{"formula": "F5 Li2 Nb1 O1", "sg": "#8", "xc": "DFT-r2SCAN", "net spin moment [μB/atom]": 0.00}
{"formula": "C2 Ge1 Lu4 Sb1", "sg": "#187", "xc": "r²SCAN+rVV10", "plasma frequency anisotropy (ωp,max − ωp,min) [eV]": 5.36}
{"formula": "Ge1 Sb1 Te3", "sg": "#148", "xc": "r²SCAN+D4", "electron effective mass m* [m₀]": 0.13}
{"formula": "AlGeTe", "sg": "R-3m", "xc": "DFT-HSE06", "calculated direct gap Eg^dir [eV]": 1.26}